Computed values

formula	case	method	remark	result
gas-phase reaction between BCl3 and SiCl3 yielding BCl2 and SiCl4 by abstraction	-	transition-state theory with Eckart tunneling on ωB97M-V//ωB97X-D3(BJ)	-	log10 of the reaction probability per collision (100 °C, high-pressure limit) -14.3; log10 of the reaction probability per collision (200 °C, high-pressure limit) -12.4; log10 of the reaction probability per collision (300 °C, high-pressure limit) -11.1; log10 of the reaction probability per collision (400 °C, high-pressure limit) -10.2
bare W(110)	reaction MeSO3H → O3SMe* + H* (by O-H scission; MeSO3H = methanesulfonic acid), 1.13 nm² cell, gas at 10 Pa	transition-state theory on r²SCAN+rVV10	this method missed its lab check on sticking probabilities; a lower, reacted state exists; an upper limit; no saddle was found	log10 of the reaction probability per collision (250 °C) 0.0
the gas-phase ligand exchange MoO2I2 + SiH2Cl2 → MoO2ClI + SiH2ClI	-	transition-state theory with Eckart tunneling on ωB97M-V//ωB97X-D3(BJ)	not checked against measurements	log10 of the reaction probability per collision (100 °C, high-pressure limit) -20.7; log10 of the reaction probability per collision (200 °C, high-pressure limit) -17.5; log10 of the reaction probability per collision (300 °C, high-pressure limit) -15.4; log10 of the reaction probability per collision (400 °C, high-pressure limit) -14.0
gas-phase reaction Hf(CH3O)(MeCp)2(CH3) + Si(NH2)4 → Hf(MeCp)2(CH3)(NH2) + Si(NH2)3(OCH3)	second reactant: a molecular model of an amino group; surface modeled: silicon nitride	transition-state theory with Eckart tunneling on ωB97M-V//ωB97X-D3(BJ)	not checked against measurements	log10 of the reaction probability per collision (100 °C, high-pressure limit) -12.3; log10 of the reaction probability per collision (200 °C, high-pressure limit) -11.2; log10 of the reaction probability per collision (300 °C, high-pressure limit) -10.5; log10 of the reaction probability per collision (400 °C, high-pressure limit) -10.0
OH-terminated amorphous Al2O3 (7.2 OH nm⁻²)	reaction C6H13S* + H2 → HexSH + H* at a full inhibitor layer of hexanethiol (bound by HexSH + OH* → C6H13S* + H2O; 4.5 per nm²), 1.11 nm² supercell, gas pressure 10 Pa	transition-state theory on optB88-vdW//r²SCAN+rVV10	r2SCAN+rVV10 missed its lab check on layers' densities and losses; an upper limit; one patch of a glass that a learned potential made; the slab has a lower form	log10 of the reaction probability per collision (250 °C) -19.5
clean (100) surface of TiN	reaction [C5H7O2]* + Ru(C6H6)(chd) → [C5H7O2]Ru(C6H6)* + chd (Ru(C6H6)(chd) = (benzene)(1,3-cyclohexadiene)ruthenium) at a full inhibitor layer of acetylacetone (enol) (bound by Hacac → C5H7O2* + ½ H2; 3.4 per nm²), 1.78 nm² supercell, gas pressure 10 Pa	transition-state theory on r²SCAN+rVV10	not checked against measurements; from a constrained structure, not a true saddle; with estimated vibrations	log10 of the reaction probability per collision (250 °C) -51.5
the gas-phase abstraction Ru(chd)(CO)3 + CH3 → Ru(cyclo[CH2CHCHCHCHCH])(CO)3 + CH4	chd: 1,3-cyclohexadiene	transition-state theory with Eckart tunneling on ωB97M-V//ωB97X-D3(BJ)	not checked against measurements	log10 of the reaction probability per collision (100 °C, high-pressure limit) -8.0; log10 of the reaction probability per collision (200 °C, high-pressure limit) -7.2; log10 of the reaction probability per collision (300 °C, high-pressure limit) -6.7; log10 of the reaction probability per collision (400 °C, high-pressure limit) -6.2
gas-phase reaction SiF4 + HI → SiF3I + HF	-	transition-state theory with Eckart tunneling on ωB97M-V//ωB97X-D3(BJ)	this method missed its lab check on rates	log10 of the reaction probability per collision (100 °C, high-pressure limit) -27.7; log10 of the reaction probability per collision (200 °C, high-pressure limit) -22.5; log10 of the reaction probability per collision (300 °C, high-pressure limit) -19.0; log10 of the reaction probability per collision (400 °C, high-pressure limit) -16.6
clean Mo(110)	reaction Mo(C6H6)2 → C12H11Mo* + H* (by C-H scission) at a full inhibitor layer of (dimethylamino)trimethylsilane (bound by SiMe3(NMe2) → SiC5H14N* + ½ H2; 2.0 per nm²), less one molecule per cell,, 1.54 nm² supercell, gas pressure 10 Pa	transition-state theory on r²SCAN+rVV10	not checked against measurements; a structure isn't fully relaxed; with estimated vibrations	log10 of the reaction probability per collision (250 °C) 0.0
the gas-phase protolysis Pt(CH2CHCH2)2 + HCOOH → Pt(CH2CHCH2)(HCOO) + CH3CHCH2	-	transition-state theory with Eckart tunneling on ωB97M-V//ωB97X-D3(BJ)	this method missed its lab check on rates; part of the path wasn't followed, so the barrier may be higher	log10 of the reaction probability per collision (100 °C, high-pressure limit) -12.6; log10 of the reaction probability per collision (200 °C, high-pressure limit) -11.2; log10 of the reaction probability per collision (300 °C, high-pressure limit) -10.1; log10 of the reaction probability per collision (400 °C, high-pressure limit) -9.4
gas-phase ligand exchange Ir(MeCp)(cod) + Al(CH3)3 → Ir(CH3)(cod) + Al(MeCp)(CH3)2	cod: 1,5-cyclooctadiene	transition-state theory with Eckart tunneling on ωB97M-V//ωB97X-D3(BJ)	not checked against measurements; in ωB97M-V at 300 °C it's limited by the products' separation, so only an upper bound; part of the path wasn't followed, so the barrier may be higher	log10 of the reaction probability per collision (100 °C, high-pressure limit) -24.6; log10 of the reaction probability per collision (200 °C, high-pressure limit) -19.2; log10 of the reaction probability per collision (300 °C, high-pressure limit) -15.6; log10 of the reaction probability per collision (400 °C, high-pressure limit) -13.1
oxygen-transfer redox reaction WO2Cl2(g) + CO(g) → WOCl2(g) + CO2(g)	-	transition-state theory with Eckart tunneling on ωB97M-V//ωB97X-D3(BJ)	this method missed its lab check on rates; needs a change of spin, so may be far slower; strong spin-orbit coupling is left out	log10 of the reaction probability per collision (100 °C, singlet path, high-pressure limit) -20.7; log10 of the reaction probability per collision (200 °C, singlet path, high-pressure limit) -17.2; log10 of the reaction probability per collision (300 °C, singlet path, high-pressure limit) -14.9; log10 of the reaction probability per collision (400 °C, singlet path, high-pressure limit) -13.3
the gas-phase ligand exchange SiH2I2 + BH3 → SiH3I + BH2I	-	transition-state theory with Eckart tunneling on ωB97M-V//ωB97X-D3(BJ)	not checked against measurements	log10 of the reaction probability per collision (100 °C, high-pressure limit) -10.7; log10 of the reaction probability per collision (200 °C, high-pressure limit) -9.3; log10 of the reaction probability per collision (300 °C, high-pressure limit) -8.4; log10 of the reaction probability per collision (400 °C, high-pressure limit) -7.8
the gas-phase ligand exchange HfCl4 + SiH3N(CH3)2 → Hf(N(CH3)2)Cl3 + SiH3Cl	-	transition-state theory with Eckart tunneling on ωB97M-V//ωB97X-D3(BJ)	not checked against measurements	log10 of the reaction probability per collision (100 °C, high-pressure limit) -9.4; log10 of the reaction probability per collision (200 °C, high-pressure limit) -8.7; log10 of the reaction probability per collision (300 °C, high-pressure limit) -8.2; log10 of the reaction probability per collision (400 °C, high-pressure limit) -7.8
gas-phase oxidative addition of NH3 to IrCl(CO)2 to form IrH(NH2)Cl(CO)2	-	transition-state theory with Eckart tunneling on ωB97M-V//ωB97X-D3(BJ)	this method missed its lab check on rates; may be far slower at low pressure; the pair may be trapped as a complex	log10 of the reaction probability per collision (100 °C, high-pressure limit) -6.8; log10 of the reaction probability per collision (200 °C, high-pressure limit) -6.4; log10 of the reaction probability per collision (300 °C, high-pressure limit) -6.1; log10 of the reaction probability per collision (400 °C, high-pressure limit) -5.9
the gas-phase silylation WH2Cp2 + SiH4 → WH(SiH3)Cp2 + H2	-	transition-state theory with Eckart tunneling on ωB97M-V//ωB97X-D3(BJ)	not checked against measurements	log10 of the reaction probability per collision (100 °C, high-pressure limit) -34.1; log10 of the reaction probability per collision (200 °C, high-pressure limit) -27.9; log10 of the reaction probability per collision (300 °C, high-pressure limit) -23.9; log10 of the reaction probability per collision (400 °C, high-pressure limit) -21.0
clean Ru(0001)	reaction SiH3(NiPr2) → SiH2(NiPr2)* + H* (SiH3(NiPr2) = (diisopropylamino)silane) at a full inhibitor layer of (dimethylamino)trimethylsilane (bound by SiMe3(NMe2) → SiC5H14N* + ½ H2; 1.9 per nm²), less one molecule per cell,, 1.57 nm² supercell, gas pressure 10 Pa	transition-state theory on r²SCAN+rVV10	not checked against measurements; an upper limit; with estimated vibrations	log10 of the reaction probability per collision (250 °C) 0.0
the gas-phase abstraction SiBr4 + SiH3 → SiBr3 + SiH3Br	-	transition-state theory with Eckart tunneling on ωB97M-V//ωB97X-D3(BJ)	-	log10 of the reaction probability per collision (100 °C, high-pressure limit) -8.7; log10 of the reaction probability per collision (200 °C, high-pressure limit) -7.7; log10 of the reaction probability per collision (300 °C, high-pressure limit) -7.1; log10 of the reaction probability per collision (400 °C, high-pressure limit) -6.6
gas-phase reaction between IrCl3 and SiH3 yielding IrCl2 and SiH3Cl by abstraction	-	transition-state theory with Eckart tunneling on ωB97M-V//ωB97X-D3(BJ)	not checked against measurements; in ωB97M-V at 300 °C it's limited by collisions, so only an upper bound; overstated, as the saddle lies below the reactants; strong spin-orbit coupling is left out	log10 of the reaction probability per collision (100 °C, high-pressure limit) 0.0; log10 of the reaction probability per collision (200 °C, high-pressure limit) 0.0; log10 of the reaction probability per collision (300 °C, high-pressure limit) 0.0; log10 of the reaction probability per collision (400 °C, high-pressure limit) 0.0
OH-terminated amorphous Ta2O5 (4.7 OH nm⁻²)	reaction O-H* + HfCl4 → O-HfCl3* + HCl at a full inhibitor layer of bis(dimethylamino)dimethylsilane (bound by SiMe2(NMe2)2 + H* → SiC4H12N* + C2H7N; 3.1 per nm²), less one molecule per cell,, 1.27 nm² supercell, gas pressure 10 Pa	transition-state theory on r²SCAN+rVV10	not checked against measurements; one patch of a glass that a learned potential made; other bonds change too; the slab has a lower form; with estimated vibrations	log10 of the reaction probability per collision (250 °C) -1.8
hydroxylated m-ZrO2(-111) surface (4.5 bridging OH/nm²)	reaction O-H* + Mo(NtBu)2(NMe2)2 → O-Mo(NtBu)2(NMe2)* + HNMe2 (Mo(NtBu)2(NMe2)2 = bis(tert-butylimido)bis(dimethylamido)molybdenum), 1.33 nm² supercell, gas pressure 10 Pa	transition-state theory on rev-vdW-DF2//r²SCAN+rVV10	this method missed its lab check on sticking probabilities; a lower path may exist	log10 of the reaction probability per collision (250 °C) -1.9
OH-terminated amorphous TiO2 (4.1 OH nm⁻²)	reaction O-H* + Hf(OiPr)4 → O-Hf(OiPr)3* + iPrOH (Hf(OiPr)4 = tetraisopropoxohafnium), 1.46 nm² supercell, gas pressure 10 Pa	transition-state theory on ωB97M-V//r²SCAN+rVV10	r2SCAN+rVV10 missed its lab check on sticking probabilities; no saddle was found; one patch of a glass that a learned potential made; the path is probably at a poor site	log10 of the reaction probability per collision (250 °C) 0.0
metathesis reaction Ti(CH3)Cl3 + Si2H6 → TiHCl3 + CH3SiH2SiH3 in the gas phase	-	transition-state theory with Eckart tunneling on ωB97M-V//ωB97X-D3(BJ)	not checked against measurements	log10 of the reaction probability per collision (100 °C, high-pressure limit) -23.3; log10 of the reaction probability per collision (200 °C, high-pressure limit) -19.6; log10 of the reaction probability per collision (300 °C, high-pressure limit) -17.3; log10 of the reaction probability per collision (400 °C, high-pressure limit) -15.6
gas-phase protolysis MoH2Cp2 + HCl → MoH2CpCl + CpH	-	transition-state theory with Eckart tunneling on ωB97M-V//ωB97X-D3(BJ)	this method missed its lab check on rates	log10 of the reaction probability per collision (100 °C, high-pressure limit) -21.0; log10 of the reaction probability per collision (200 °C, high-pressure limit) -17.4; log10 of the reaction probability per collision (300 °C, high-pressure limit) -15.0; log10 of the reaction probability per collision (400 °C, high-pressure limit) -13.4
formation of Mo(SiH2ClO)ClF4 from MoOF4 and SiH2Cl2 via gas-phase addition	-	transition-state theory with Eckart tunneling on ωB97M-V//ωB97X-D3(BJ)	not checked against measurements; may be far slower at low pressure	log10 of the reaction probability per collision (100 °C, high-pressure limit) -22.4; log10 of the reaction probability per collision (200 °C, high-pressure limit) -18.8; log10 of the reaction probability per collision (300 °C, high-pressure limit) -16.5; log10 of the reaction probability per collision (400 °C, high-pressure limit) -14.8
metathesis reaction SiH(CH3)3 + BH3 → SiH2(CH3)2 + BH2CH3 in the gas phase	-	transition-state theory with Eckart tunneling on ωB97M-V//ωB97X-D3(BJ)	not checked against measurements	log10 of the reaction probability per collision (100 °C, high-pressure limit) -11.3; log10 of the reaction probability per collision (200 °C, high-pressure limit) -9.9; log10 of the reaction probability per collision (300 °C, high-pressure limit) -9.0; log10 of the reaction probability per collision (400 °C, high-pressure limit) -8.4
the gas-phase ligand exchange Ti(N(CH3)2)4 + Si2H6 → TiH(N(CH3)2)3 + CH3N(CH3)SiH2SiH3	-	transition-state theory with Eckart tunneling on ωB97M-V//ωB97X-D3(BJ)	not checked against measurements	log10 of the reaction probability per collision (100 °C, high-pressure limit) -13.0; log10 of the reaction probability per collision (200 °C, high-pressure limit) -11.6; log10 of the reaction probability per collision (300 °C, high-pressure limit) -10.6; log10 of the reaction probability per collision (400 °C, high-pressure limit) -9.9
gas-phase ligand exchange MoHCp(CO)3 + AlH3 → MoH2(CO)3 + AlH2Cp	-	transition-state theory with Eckart tunneling on ωB97M-V//ωB97X-D3(BJ)	not checked against measurements; in ωB97M-V at 300 °C it's limited by the products' separation, so only an upper bound; a species has a lower, rearranged form	log10 of the reaction probability per collision (100 °C, high-pressure limit) -32.3; log10 of the reaction probability per collision (200 °C, high-pressure limit) -24.9; log10 of the reaction probability per collision (300 °C, high-pressure limit) -20.1; log10 of the reaction probability per collision (400 °C, high-pressure limit) -16.8
metathesis reaction TaBr5 + AlH3 → TaHBr4 + AlH2Br in the gas phase	-	transition-state theory with Eckart tunneling on ωB97M-V//ωB97X-D3(BJ)	not checked against measurements; in ωB97M-V at 300 °C it's limited by collisions, so only an upper bound; overstated, as the saddle lies below the reactants	log10 of the reaction probability per collision (100 °C, high-pressure limit) 0.0; log10 of the reaction probability per collision (200 °C, high-pressure limit) 0.0; log10 of the reaction probability per collision (300 °C, high-pressure limit) 0.0; log10 of the reaction probability per collision (400 °C, high-pressure limit) 0.0
gas-phase protolysis Pt(CH3)3Cp + HCl → Pt(CH3)2CpCl + CH4	-	transition-state theory with Eckart tunneling on ωB97M-V//ωB97X-D3(BJ)	this method missed its lab check on rates	log10 of the reaction probability per collision (100 °C, high-pressure limit) -22.0; log10 of the reaction probability per collision (200 °C, high-pressure limit) -18.4; log10 of the reaction probability per collision (300 °C, high-pressure limit) -16.0; log10 of the reaction probability per collision (400 °C, high-pressure limit) -14.4
amorphous WO3 slab with a surface OH density of 4.1 per nm², modeling the native oxide on tungsten	reaction O-H* + Hf(OtBu)4 → O-Hf(OtBu)3* + tBuOH (Hf(OtBu)4 = tetrakis(tert-butoxo)hafnium), 1.46 nm² supercell, gas pressure 10 Pa	transition-state theory on HSE06-D3(BJ)//r²SCAN+rVV10	r2SCAN+rVV10 missed its lab check on sticking probabilities; an upper limit; no saddle was found; one patch of a glass that a learned potential made	log10 of the reaction probability per collision (250 °C) 0.0
amorphous Si3N4 with 4.3 NH2 and 4.3 NH per nm²	reaction N-H* + MoCl5 → N-MoCl4* + HCl at a full inhibitor layer of butanoic acid (bound by nPrCOOH + NH2* → C4H7O2* + NH3; 4.3 per nm²), 1.16 nm² cell, gas at 10 Pa	transition-state theory on optB88-vdW//r²SCAN+rVV10	not checked against measurements; from a constrained structure, not a true saddle; its edge-sharing tetrahedra may be unusually reactive; one patch of a glass that a learned potential made; the slab has a lower form; with estimated vibrations	log10 of the reaction probability per collision (400 °C) -14.8